Computed values

Q: What does r2SCAN give for the Σ9 (5 5 11)/(1 1 13)[1-10] asymmetric tilt grain boundary in diamond-cubic Si (remark: from thin grains and few k-points, so it can be tenths of an eV off; a lower structure may exist)?
A: The highest occupied level relative to the bulk valence band maximum is -0.09 eV and the lowest empty level relative to the bulk conduction band minimum is 0.05 eV.

Task: estimate the PBEsol result for the Σ7 (111) twist grain boundary in diamond-cubic C (remark: from thin grains and few k-points, so it can be tenths of an eV off).
Answer: highest occupied level relative to the bulk valence band maximum -0.08 eV and lowest empty level relative to the bulk conduction band minimum 0.23 eV

Task: estimate the PBEsol result for the (-112) twin boundary in monoclinic ZrO2 (remark: from thin grains and few k-points, so it can be tenths of an eV off; the two grains' band edges are offset, which narrows the gap; a lower structure may exist; may depend on the cell's size).
Answer: highest occupied level relative to the bulk valence band maximum 0.08 eV and lowest empty level relative to the bulk conduction band minimum 0.07 eV